formula & symmetry & system & functional & result \\
\hline
MgAs$_{2}$ & Pna2$_{1}$, orthorhombic & - & HSE06 hybrid DFT & hole mass (harmonic mean over directions) 0.821 m_e \\
InGaPAs & P2221 & Sb substituting for As, 1 in 8 & DD-PBE0 & calculated widest gap near the Fermi level 0.736 eV; calculated gap between filled and empty levels 0.736 eV \\
KLiZnTe2 & I-4m2 & (100) surface, 8.7 Å film & HSEsol & electron affinity 3.01 eV \\
AgCd2InS4 & Cm & Zn substituting for Cd (site 2 of 2), 1 in 8 & DFT (PBEsol) & calculated gap between filled and empty levels 0.155 eV; calculated widest gap near the Fermi level 0.251 eV \\